{"formula": "gas-phase dissociative electron attachment e⁻ + MeCp → C5H4⁻ (SMILES [C]1C=CC=C1) + CH3", "case": "parent molecule: methylcyclopentadienyl radical", "xc": "PBE0-D3(BJ)//ωB97X-D3(BJ)", "remark": "not checked against measurements", "thermochemical threshold energy at 0 K [eV]": 2.78}
{"formula": "gas-phase dissociative ionization e⁻ + SeH(OEt) → SeH + OEt⁺ (rearranged) + 2 e⁻", "xc": "CCSD(T)//ωB97X-D3(BJ)", "remark": "not checked against measurements", "thermochemical threshold energy at 0 K [eV]": 8.52}
{"formula": "gas-phase dissociative electron attachment e⁻ + SeMe(SH) → Se(SH) + CH3⁻", "xc": "ωB97M-V//ωB97X-D3(BJ)", "remark": "not checked against measurements", "thermochemical threshold energy at 0 K [eV]": 2.33}
{"formula": "gas-phase dissociative ionization e⁻ + Ta(NtBu)(NH2) → Ta(NtBu) + NH2⁺ + 2 e⁻", "xc": "ωB97M-V//ωB97X-D3(BJ)", "remark": "not checked against measurements", "thermochemical threshold energy at 0 K [eV]": 15.18}
{"formula": "gas-phase ion-pair formation e⁻ + RhCp(CO)2 → Rh(CO)2⁺ + Cp⁻ + e⁻", "xc": "r2SCAN-D4//ωB97X-D3(BJ)", "remark": "not checked against measurements; a ground state's spin is unsure", "thermochemical threshold energy at 0 K [eV]": 10.04}
{"formula": "gas-phase ion-pair formation e⁻ + AlMe(NCO) → Al(NCO)⁺ + CH3⁻ + e⁻", "xc": "ωB97M-V//ωB97X-D3(BJ)", "remark": "not checked against measurements", "thermochemical threshold energy at 0 K [eV]": 10.53}
{"formula": "the gas-phase ion-pair formation e⁻ + CF2ClCF2Cl → CF2Cl⁺ + CF2Cl⁻ + e⁻", "case": "parent molecule: 1,2-dichlorotetrafluoroethane", "xc": "ωB97M-V//ωB97X-D3(BJ)", "remark": "not checked against measurements", "thermochemical threshold energy at 0 K [eV]": 10.14}
{"formula": "gas-phase dissociative ionization e⁻ + Si(nBu)F2 → SiF2 + nBu⁺ (rearranged) + 2 e⁻", "xc": "B2GP-PLYP-D3(BJ)//ωB97X-D3(BJ)", "remark": "not checked against measurements", "thermochemical threshold energy at 0 K [eV]": 8.71}